formula & symmetry & method & remark & formation energy per atom [eV per atom] \\
\hline
InGaTe2 & Cm & PBEsol & - & -0.24 \\
Ga₃InS₂Te₂ & P3m1 & vdW-DF3-opt1 & - & -0.42 \\
Ba₂CuMg & R3m & MACE-MPA-0 (machine-learned potential) & - & -0.01 \\
HfS₄Sn & I-4 & r²SCAN+rVV10 & doubtful: it includes the strain energy of another functional's geometry & -0.96 \\